PdSeO4 (C2/c) was studied in HSE06, where its net spin moment equals 0.00 μB/atom.
MnAuGa (P-62m, no. 189) was studied in r2SCAN, where its shear modulus equals 45 GPa and its E equals 118 GPa.
CsFeSe2 (C2/c) was studied in r²SCAN+rVV10, where its cell volume per atom equals 31.8 Å3/atom.
BeHF (C2/m, no. 12) was studied in r²SCAN+rVV10, where its formation energy per atom equals -1.75 eV per atom.
CsLuTe2 (P63/mmc) was studied in r²SCAN+rVV10, where its net spin moment equals 0.00 μB/atom.
Within r2SCAN, Np3Ir4Ge4 (Immm, no. 71) is found to have a calculated band gap E_g of 0.00 eV.
Within r2SCAN, LiSc2Al3 (R-3m, no. 166) is found to have a calculated density of 2.73 g/cc, an energy relative to competing phases of 31 meV per atom, a cohesive energy (E_coh) of 3.79 eV per atom and a density of states at the Fermi energy of 0.58 per eV per atom.
TmPt2Al (R-3m, no. 166) was studied in PBE (remark: 4f moments left out), where its net spin moment equals 0.00 μB/atom.
Sr3Pd4Pt2Zn6 (I4/mmm, no. 139) was studied in r²SCAN+rVV10, where its formation energy per atom equals -0.62 eV per atom.
Within r2SCAN, HoAu3 (P6_3/mmc, no. 194) (remark: 4f moments left out) is found to have a net spin moment of 0.00 μB/atom.
Within PBE, Rh2ZrGa (Fm-3m, no. 225) is found to have a calculated band gap E_g of 0.00 eV.
NaLa2IrO6 (P2_1/c, no. 14) was studied in r2SCAN, where its calculated density equals 7.32 g/cc, its energy relative to competing phases equals -24 meV per atom and its cohesive energy (E_coh) equals 5.82 eV per atom.
Within r2SCAN, europium oxide fluoride (P4/nmm, no. 129) is found to have a maximum local moment m_max of 5.96 Bohr magnetons, a net magnetization of 1.64 T and an E(lowest non-FM order) − E(FM) of 0.0 meV per magnetic atom.
Within r²SCAN+U, ordered K0.25Na0.75UO3 (Im-3, no. 204) is found to have a formation energy per atom of -3.13 eV per atom.
rhombohedral K2LiAlF6 was studied in diffusion Monte Carlo on cohesion (with LDA's fixed nodes, against r²SCAN), where its DMC correction to the cohesive energy equals 0.02 eV per atom.
Within PBE, NbMoB2 (Amm2, no. 38) is found to have a formation energy per atom of -0.66 eV per atom.
La2SbTe (R-3m, no. 166) was studied in r2SCAN, where its cell volume per atom equals 34.8 Å3/atom.
IrBrF5 (P-1, no. 2) (element: Ir) was studied in PBEsol+U+V (U and V by linear response), where its largest atomic magnetic moment from PBEsol+U+V equals 1.01 Bohr magnetons.
Within G0W0@r²SCAN, CaH(NH2) (P21/c) is found to have a minimum direct band gap E_g (G0W0 on r2SCAN) of 6.47 eV and a smallest vertical gap minus band gap by single-shot GW on r2SCAN orbitals of 0.07 eV.
RbInTe2 (I4/mcm, no. 140) was studied in DD-r²SCANH with spin-orbit coupling, where its bandgap difference (lowest direct − fundamental, DD-r2SCANH) equals 0.53 eV.
ZrNiAs (P-62m, no. 189) was studied in r2SCAN, where its bulk modulus K equals 160 GPa.
Lu2Ir3Si5 (Ibam) was studied in r2SCAN, where its formation energy per atom equals -0.98 eV per atom.
Within r2SCAN, CdThF6 (P2_1/m, no. 11) is found to have a formation energy per atom of -3.71 eV per atom.
Na2MgSnS4 (P2/m, no. 10) was studied in r²SCAN+rVV10, where its formation energy per atom equals -1.21 eV per atom.